We ran LC-ωPBE-D3(BJ)/SMD//B3LYP-D4 on the Ge-Ge bond-breaking step in germanium etching by aqueous F⁻ (cluster model Ge(GeH3)(OH)2-GeH3) (extra explicit waters: 2, etchant: 1 M, mechanism: associative) (remark: this method missed its lab check; the change with temperature is unreliable; ωB97M-V's barriers for Ge and SiGe are far above those from measured etch rates) and found that its log10 of the reaction rate per bond in 1/s from the Eyring equation at 80 °C with 1 M etchant is -6.2.

When an additional O atom in a-Zr41Si11N48 (in one cell, at the most stable site, with nearby atoms Si 1.71, Zr 2.24, Zr 2.27, Zr 2.29 Å away, without zero-point energy) is calculated with RPBE on rescaled r2SCAN geometries (remark: not checked against measurements; the glass itself settled at a site, which makes this unsure; a most stable site has a host atom moved to another place, and a lower one may have been missed; a learned potential made the glass), the dissolution energy per atom from gaseous triplet O2 at the most stable site is -4.46 eV.

When an oxygen divacancy (V_O–V_O) in monoclinic gallia (charge +1, spin 1/2, on the O site with 3 Ga at a mean 1.91 Å and the O site with 3 Ga at a mean 1.87 Å, about C1 symmetry, nucleus: Ga with 5 O at 1.90 to 2.03 Å, 3.57 Å from the atom with the most spin) is calculated with HSE06 (remark: this charge is never the stable one; the isotropic part lacks core polarization), the principal value of A(⁶⁹Ga) closest to zero is 172 MHz, the middle principal value of A(⁶⁹Ga) by magnitude is 172 MHz and the largest-magnitude principal value of the ⁶⁹Ga hyperfine tensor is 206 MHz.

When Nd-doped rocksalt AlN with 4.17% of the cation sites substituted (0 GPa, Al46Nd2N48 quasirandom supercell, single configuration) is calculated with r²SCAN (remark: not checked against measurements), the a-axis lattice parameter is 4.111 Å.